First-principles data

Within HSE06 on r2SCAN geometries, an In atom (bonded to 6 O; to 5 O without the defect; 2.95 Å from the defect) at interstitial H (charge -1; as a hydroxyl; nearest metals Zn at 2.5 Å, Zn at 2.5 Å, Ga at 2.7 Å, In at 2.9 Å and Ga at 3.0 Å) in a-InGaZnO4 (remark: such values missed their lab check, which had only other elements; a learned potential made the glass; it may ionize in a larger cell; metals trap two of the electrons, and in HSE06 such forms are almost never as stable as charge +1) is found to have a quadrupole coupling C_Q of ¹¹⁵In of -229 MHz.